Computed values

AlSb (F-43m), -1.6% uniaxial strain along [110]
functional: GGA-PBEsol
lowest Γ-point phonon frequency excluding acoustic modes (imaginary reported as negative): 311.7 1/cm
orientationally averaged electronic relative permittivity εr,∞: 11.80
expt.: unstrained AlSb (cubic, F-43m): electronic permittivity = 10.24

germanium monoselenide, atomically thin sheet
functional: rSCAN
lowest Γ-point phonon frequency excluding acoustic modes (imaginary reported as negative): 189.9 1/cm

B2NAs (#115), under biaxial strain of +1% in the (110) plane
functional: MACE-MPA-0+D3(BJ) (machine-learned potential)
remark: doubtful: it relaxed to a cell whose proportions differ from the given one's by over 8%
lowest Γ-point phonon frequency excluding acoustic modes (imaginary reported as negative): 307.2 1/cm

ceria (CeO2) (Fm-3m), +1% uniaxial strain along [110]
functional: PBE+D3(BJ)
lowest Γ-point phonon frequency excluding acoustic modes (imaginary reported as negative): 289.3 1/cm

Cs2ClBr (#123), +3.6% biaxial strain parallel to (001), zero out-of-plane strain
functional: LDA
lowest Γ-point phonon frequency excluding acoustic modes (imaginary reported as negative): 32.42 1/cm

In3BP2As2 (#160)
functional: PET-OMAD-S (machine-learned potential)
lowest Γ-point phonon frequency excluding acoustic modes (imaginary reported as negative): 33.30 1/cm

C40 tantalum disilicide (#180)
functional: PET-OMat-S (machine-learned potential)
lowest Γ-point phonon frequency excluding acoustic modes (imaginary reported as negative): 106.1 1/cm

orthorhombic perovskite barium titanium oxide, under biaxial strain of -2% in the (100) plane
functional: GGA-PBEsol
lowest Γ-point phonon frequency excluding acoustic modes (imaginary reported as negative): -201.9 1/cm
orientationally averaged electronic relative permittivity εr,∞: 6.471
direction-averaged n(0): 2.544
expt.: unstrained BaTiO3 (P4mm): electronic permittivity = 5.4; unstrained BaTiO3 (orthorhombic, Amm2): refractive index = 2.395 (at 589 nm, least principal value)

SnIn2S2Te2 (#119)
functional: PET-MAD-S 1.6 (machine-learned potential)
lowest Γ-point phonon frequency excluding acoustic modes (imaginary reported as negative): -139.3 1/cm

rhombohedral elemental antimony (#166), under biaxial strain of +1% in the (0001) plane
functional: GGA-PBE
lowest Γ-point phonon frequency excluding acoustic modes (imaginary reported as negative): 94.60 1/cm

Zr4Nb2C3N3 (#164)
functional: PET-OMat-S (machine-learned potential)
lowest Γ-point phonon frequency excluding acoustic modes (imaginary reported as negative): 87.42 1/cm

HfSSe (#11), uniaxial [001] strain of +0.8%
functional: r2SCAN+rVV10
lowest Γ-point phonon frequency excluding acoustic modes (imaginary reported as negative): 58.51 1/cm

BiGaO2Te (#107)
functional: LDA
lowest Γ-point phonon frequency excluding acoustic modes (imaginary reported as negative): 36.92 1/cm

ZrMoCN (#160)
functional: SevenNet-0 (machine-learned potential)
lowest Γ-point phonon frequency excluding acoustic modes (imaginary reported as negative): 101.4 1/cm

trigonal tellurium (#154), +1.6% biaxial strain parallel to (0001), zero out-of-plane strain
functional: PET-MAD-S 1.6+D3(BJ) (machine-learned potential)
lowest Γ-point phonon frequency excluding acoustic modes (imaginary reported as negative): 85.15 1/cm

antifluorite dicalcium germanide, under biaxial strain of +1.5% in the (001) plane
functional: GGA-PBE
lowest Γ-point phonon frequency excluding acoustic modes (imaginary reported as negative): 147.0 1/cm

titanium(IV) sulfide (#164), +3% biaxial strain parallel to (0001), zero out-of-plane strain
functional: PBE+D3(BJ)
lowest Γ-point phonon frequency excluding acoustic modes (imaginary reported as negative): 131.2 1/cm

KTaO3 (Pm-3m), +1.5% uniaxial strain along [110]
functional: GGA-PBEsol
lowest Γ-point phonon frequency excluding acoustic modes (imaginary reported as negative): -37.42 1/cm
orientationally averaged electronic relative permittivity εr,∞: 5.573
direction-averaged n(0): 2.361
expt.: unstrained KTaO3 (Pm-3m): electronic permittivity = 4.592; unstrained KTaO3 (cubic perovskite, Pm-3m): refractive index = 2.24 (at 633 nm, 298 K)

In3AsSb2 (Imm2), -0.75% uniaxial strain along [100]
functional: GGA-PBEsol
lowest Γ-point phonon frequency excluding acoustic modes (imaginary reported as negative): 34.12 1/cm

Ga2SeS (#11)
functional: PET-OMAD-S+D3(BJ) (machine-learned potential)
lowest Γ-point phonon frequency excluding acoustic modes (imaginary reported as negative): 47.76 1/cm

β-GaS (P63/mmc), +1.5% biaxial strain in the (0001) plane
functional: r2SCAN+D3(BJ)
lowest Γ-point phonon frequency excluding acoustic modes (imaginary reported as negative): 22.88 1/cm

ScTaH2 (Pmmm)
functional: PET-MAD-S 1.6 (machine-learned potential)
lowest Γ-point phonon frequency excluding acoustic modes (imaginary reported as negative): 180.7 1/cm

YZrCl2, atomically thin sheet
functional: PET-MAD-S 1.6 (machine-learned potential)
lowest Γ-point phonon frequency excluding acoustic modes (imaginary reported as negative): 69.28 1/cm

TiSi2C3 (#156)
functional: GGA-PBEsol
lowest Γ-point phonon frequency excluding acoustic modes (imaginary reported as negative): 56.87 1/cm

TiSiC2 (#186)
functional: PET-OMat-S+D3(BJ) (machine-learned potential)
lowest Γ-point phonon frequency excluding acoustic modes (imaginary reported as negative): 95.48 1/cm

BaSrPCl (#123)
functional: r²SCAN
lowest Γ-point phonon frequency excluding acoustic modes (imaginary reported as negative): 43.51 1/cm

YSc2Al3N6 (#12), under biaxial strain of -1% in the (001) plane
functional: GGA-PBEsol
lowest Γ-point phonon frequency excluding acoustic modes (imaginary reported as negative): -84.25 1/cm
orientationally averaged electronic relative permittivity εr,∞: 8.078
direction-averaged n(0): 2.842

Ru4Pb3Si (#146)
functional: GGA-PBE
lowest Γ-point phonon frequency excluding acoustic modes (imaginary reported as negative): 57.72 1/cm

AlInN2 (#115)
functional: revPBE
lowest Γ-point phonon frequency excluding acoustic modes (imaginary reported as negative): 194.6 1/cm

lanthanum dialuminide (#191)
functional: LDA
lowest Γ-point phonon frequency excluding acoustic modes (imaginary reported as negative): 148.0 1/cm

Ba2Sn2N3F3 (#8)
functional: PET-MAD-S 1.6 (machine-learned potential)
lowest Γ-point phonon frequency excluding acoustic modes (imaginary reported as negative): 53.81 1/cm

Ni2AgSn (#216)
functional: MACE-MPA-0 (machine-learned potential)
lowest Γ-point phonon frequency excluding acoustic modes (imaginary reported as negative): 106.0 1/cm